Simulation summary

crystal  space group  case  theory  remark  calculated band gap [eV]  experimental value
TaB2  P63/mmc  -  WC  -  0.00  TaB2 (phase not stated): band gap 0 eV (metallic, no gap)
AlAuCaSr  Amm2, no. 38  -  HSE06 hybrid DFT  -  0.00  -
WSc6O12  R-3, no. 148  -  DD-RSH-CAM  -  5.63  -
Ga3In2Ge  Pm, no. 6  -  HSE06 hybrid DFT  -  0.00  -
AuCa2As  Fm-3m, no. 225  -  HSE06 hybrid DFT  -  0.40  -
AlIn5P4As2  P3m1, no. 156  ε_biax = +2.4% in the (0001) plane, all other strains zero  HSE06 hybrid DFT  -  1.04  -
ordered Ba0.25Ca0.75S  Cmmm, no. 65  [001], [100] shear strain component = +4.5%  HSE06 hybrid DFT  -  3.15  -
Ga3In3P4Sb2  P3m1, no. 156  [11-20], [1-100] shear strain component = +4.5%  HISS+SOC  doubtful: so small a gap may close between the k-points  0.03  -
SnRu  Pm-3m, no. 221  -  rSCAN  -  0.00  -
stannite Cu2ZnGeS4  I-42m  -  DFT (PBEsol)  -  0.40  band gap 2.25 eV (stannite, 300 K, direct)
SnRh3  P63/mmc, no. 194  -  HSE06 hybrid DFT  -  0.00  -
Rb4HI3  Cmmm, no. 65  -  vdW-DF3-opt1  -  3.12  -